DFT results

When the Ga$_\text{B}$ defect in ZrCo$_{3}$B$_{2}$ in P6/mmm, hexagonal (substituted fraction x = 1/12) is calculated with r²SCAN+SOC, the energy of substitution is 0.94 eV.
We ran PBEsol on the Ga$_\text{Sn}$ defect in Cu$_{2}$Sn in P4/nmm, tetragonal (substituted fraction x = 1/8) and found that its energy of substitution is 0.20 eV.